hydrogen abstraction from H2O* by acac*, yielding OH* and Hacac*, on Ir(111), Hacac: acetylacetone (enol), acac: acetylacetonate; harmonic transition-state theory on r2SCAN+rVV10//rev-vdW-DF2 (remark: the same calculation in rev-vdW-DF2 missed its lab check on barriers); log10(kf/s⁻¹) at 200 °C, per site at unit coverages 8.5; log10(kf/s⁻¹) at 300 °C, per site at unit coverages 9.1; log10(kf/s⁻¹) at 400 °C, per site at unit coverages 9.5